{"formula": "monoclinic Mg4VO5", "sg": "C2/m", "case": "bands: r2scan, kelvin: 600", "xc": "r²SCAN+DMFT on the frontier bands at 600 K, paramagnetic", "gap of the paramagnet by DMFT on the frontier bands [eV]": 5.16, "lasting local moment by DMFT on the frontier bands [μB]": 3}